Compound, Case, Functional, Remark, CBM depth below vacuum [eV]
GaTe, sheet, PBE+D3(BJ), -, 3.79
Bi2 Ge1 Te4, "nanosheet, +2% biaxial strain in its plane", PBEsol, doubtful, 5.16
As1 Bi2 Sb1 Se3 Te3, "nanosheet, +2% biaxial strain in its plane", r2SCAN+SOC, doubtful, 5.35
PtTe2 (platinum ditelluride), nanosheet, PBE, -, 4.06
SnO (tin(II) oxide), nanosheet, PBE, -, 2.33
SnBiSbSe4, sheet, LAK, doubtful, 4.81
S1 Se1 Sn1, nanosheet, LDA, doubtful, 5.30
Ge1 Sb2 Se4, "nanosheet, -2% uniaxial strain in its plane, at right angles to a shortest lattice vector", LDA, doubtful, 4.69